Calculated properties

We ran PBEsol on cubic antiperovskite Na<sub>3</sub>TeH and found that its lowest ω<sub>opt</sub>(Γ) (< 0 if imaginary) is 104.4 1/cm, its average high-frequency dielectric constant is 4.834, its static refractive index n(0) averaged over directions is 2.199 and its birefringence Δn (n<sub>e</sub> − n<sub>o</sub>) is 0.000.